DFT results

SrInAlTe4 in P4/nbm, No. 125, (100) surface / DFT-r2SCAN / γ_surf 0.21 J m⁻²
YAlSi in Cmcm, No. 63, (111) surface / DFT-r2SCAN / γ_surf 1.33 J m⁻²